First-principles data

trigonal SrNiSO6 in P312, (0001) in-plane biaxial strain of -0.5% / hybrid DFT (HSE06) / unit cell dimension a: 4.654 Å / cell length c: 5.396 Å / D_calc: 4.502 g/cc / average nearest-neighbor distance ⟨dNN⟩: 1.760 Å / shortest Ni–neighbor distance in the first coordination shell: 1.841 Å / largest Ni–ligand distance in the first coordination shell: 1.841 Å
hexagonal Ti2PtAl3 in P6_3/mmc, (0001) in-plane biaxial strain of +3% / DFT (PBEsol) / unit cell dimension a: 5.296 Å / cell length c: 7.902 Å / D_calc: 6.432 g/cc / average nearest-neighbor distance ⟨dNN⟩: 2.618 Å / shortest Pt–neighbor distance in the first coordination shell: 2.526 Å / largest Pt–ligand distance in the first coordination shell: 2.526 Å
trigonal InSb4Te7 in P-3m1, (0001) in-plane biaxial strain of -1.6% / r2SCAN+D3(BJ) / unit cell dimension a: 4.219 Å / cell length c: 24.57 Å / D_calc: 6.555 g/cc / average nearest-neighbor distance ⟨dNN⟩: 3.018 Å / shortest Te–neighbor distance in the first coordination shell: 2.986 Å / largest Te–ligand distance in the first coordination shell: 3.163 Å
orthorhombic Cu2HgGeS4 in Fmm2 / DFT (r2SCAN) / unit cell dimension a: 7.791 Å / b: 7.792 Å / cell length c: 10.49 Å / D_calc: 5.512 g/cc / average nearest-neighbor distance ⟨dNN⟩: 2.304 Å [experiment: Cu2HgGeS4 (tetragonal, low-temperature modification, I-42m): density = 5.5339 g/cm³ (X-ray density)]
rhombohedral Cu7S5SeTe in R3m / DFT (r2SCAN) / unit cell dimension a: 3.671 Å / cell length c: 66.82 Å / D_calc: 5.184 g/cc / average nearest-neighbor distance ⟨dNN⟩: 2.259 Å / shortest Te–neighbor distance in the first coordination shell: 2.533 Å / largest Te–ligand distance in the first coordination shell: 2.590 Å
tetragonal HfPd8 in I4/mmm, +1% uniaxial strain parallel to [001] / DFT (r2SCAN) / unit cell dimension a: 8.327 Å / cell length c: 3.986 Å / D_calc: 12.38 g/cc / average nearest-neighbor distance ⟨dNN⟩: 2.763 Å / shortest Pd–neighbor distance in the first coordination shell: 2.761 Å / largest Pd–ligand distance in the first coordination shell: 2.812 Å
tetragonal strontium peroxide (SrO2) in I4/mmm, at 6 GPa / hybrid DFT (HSE06) / unit cell dimension a: 3.486 Å / cell length c: 6.515 Å / D_calc: 5.019 g/cc / average nearest-neighbor distance ⟨dNN⟩: 1.819 Å / shortest O–neighbor distance in the first coordination shell: 1.466 Å / largest O–ligand distance in the first coordination shell: 1.466 Å [experiment: SrO2 (tetragonal, I4/mmm) at ambient pressure: a = 3.57, c = 6.63 Å (X-ray diffraction), density = 4.7 g/cm³]
trigonal TiW2CrN4 in P3m1, (0001) in-plane biaxial strain of -3.6% / DFT (r2SCAN) / unit cell dimension a: 2.736 Å / cell length c: 22.43 Å / D_calc: 11.96 g/cc / average nearest-neighbor distance ⟨dNN⟩: 2.092 Å / shortest Cr–neighbor distance in the first coordination shell: 1.992 Å / largest Cr–ligand distance in the first coordination shell: 2.082 Å
Sc2InS in R-3m / DFT (r2SCAN) / unit cell dimension a: 3.572 Å / cell length c: 22.68 Å / D_calc: 4.708 g/cc / average nearest-neighbor distance ⟨dNN⟩: 2.679 Å / shortest S–neighbor distance in the first coordination shell: 2.546 Å / largest S–ligand distance in the first coordination shell: 2.546 Å
monoclinic NiSi2P3 in Cm / DFT (r2SCAN) / unit cell dimension a: 6.254 Å / b: 10.86 Å / cell length c: 6.409 Å / D_calc: 3.353 g/cc / average nearest-neighbor distance ⟨dNN⟩: 2.194 Å / conventional unit cell angle β: 109.1 deg
monoclinic Pb3STeSe in C2/m, (100) in-plane biaxial strain of -2.4% / hybrid DFT (HSE06) / unit cell dimension a: 23.28 Å / b: 4.292 Å / cell length c: 7.443 Å / D_calc: 8.103 g/cc / average nearest-neighbor distance ⟨dNN⟩: 3.042 Å / shortest Pb–neighbor distance in the first coordination shell: 2.959 Å
monoclinic AgCu2S2O10 in C2/m, at 7.5 GPa / DFT (r2SCAN) (remark: doubtful: a label or description may not fit the structure that was computed) / unit cell dimension a: 7.450 Å / b: 6.271 Å / cell length c: 7.556 Å / D_calc: 4.755 g/cc / average nearest-neighbor distance ⟨dNN⟩: 1.559 Å / shortest Ag–neighbor distance in the first coordination shell: 2.175 Å